First-principles data

Crystal  Case  Functional  Remark  Result
perovskite CaTiO3 with 4 Sn for Ti in 8 formula units  one quasi-random cell, stress-free, space group P1  DD-PBE0 on r2SCAN+rVV10 geometries  not checked against measurements  theoretical band gap 5.03 eV
wurtzite AlN doped with 16.7% La on the cation sites  (0001)-oriented film at -1% epitaxial strain, biaxial, one Al$_{40}$La$_{8}$N$_{48}$ special quasirandom structure, uniform switching through the hexagonal layered (h-BN-type) phase  HSE06 on r2SCAN+rVV10 geometries  -  theoretical band gap (at the transition state) 2.75 eV
layered hexagonal (held flat) Al0.67Sc0.33N with Ca on 12.5% of the cation sites and compensating vacancies on 4.17% of the N sites  stress-free, one quasi-random Al26Sc16Ca6N46 cell  r²SCAN  the same calculation in HSE06 missed its lab check  theoretical band gap (counting any defect levels) 1.48 eV
wurtzite Al$_{0.67}$Sc$_{0.33}$N doped with 16.7% B on the cation sites  (0001)-oriented film at +2% epitaxial strain, biaxial, one Al$_{24}$Sc$_{16}$B$_{8}$N$_{48}$ special quasirandom structure, uniform switching through the hexagonal layered (h-BN-type) phase  HSE06 on r2SCAN+rVV10 geometries  -  theoretical band gap (at the transition state) 2.63 eV
HfO$_{2}$ with the monoclinic P21/c structure and 50% cationic substitution by Zr  zero stress, one Hf$_{16}$Zr$_{16}$O$_{64}$ special quasirandom structure (SQS)  HSE06 on r2SCAN+rVV10 geometries  -  theoretical band gap (counting any defect levels) 5.39 eV
8-formula-unit anatase TiO$_{2}$ cell containing 1 Pb_Ti and 2 F_O  lowest-energy config. found, stress = 0, SG P$\bar{4}$2m  DD-PBE0 on r2SCAN+rVV10 geometries  not checked against measurements  theoretical band gap 3.41 eV
180° ferroelectric domain wall on (100) in tetragonal BaTiO$_{3}$  at -0.5% biaxial strain perpendicular to the polar axis  r2SCAN+rVV10  not checked against measurements  theoretical band gap (of a single domain, on the supercell's k-mesh) 2.28 eV; theoretical band gap (with the walls, on the supercell's k-mesh) 2.27 eV; valence-band offset relative to a single domain 0.00 eV; CBM shift with respect to the single domain -0.01 eV
wurtzite AlN doped with 25% Sc on the cation sites  (0001) film, -2% biaxial strain, one Al$_{36}$Sc$_{12}$N$_{48}$ SQS  HSE06 on r2SCAN+rVV10 geometries  this method missed its lab check  theoretical band gap (counting any defect levels) 4.99 eV
a parallel bilayer of PtSe2 on GaSe in AbbA CaB stacking  sites lettered from the bottom, anions in capitals, strained to a common lattice  r2SCAN+rVV10  not checked against measurements  theoretical band gap 1.33 eV
Zn and Si co-doped wurtzite GaN (4.17% and 4.17% of cation sites, respectively)  zero stress, one Ga$_{44}$Zn$_{2}$Si$_{2}$N$_{48}$ special quasirandom structure (SQS)  GGA-PBEsol  the same calculation in HSE06 missed its lab check  theoretical band gap (counting any defect levels) 1.75 eV
Ruddlesden-Popper Sr4Ti3O10 with 2 Al for Ti and 1 O vacancy in 2 formula units  lowest arrangement found, stress-free, space group Amm2  DD-PBE0 on r2SCAN+rVV10 geometries  not checked against measurements  theoretical band gap 3.32 eV
layered h-AlN (constrained flat) with 16.7% Y on the cation sublattice and the dopants successively filling adjacent c-planes  no applied stress or strain, modeled with an Al$_{40}$Y$_{8}$N$_{48}$ cell  HSE06 on r2SCAN+rVV10 geometries  this method missed its lab check  theoretical band gap (counting any defect levels) 3.65 eV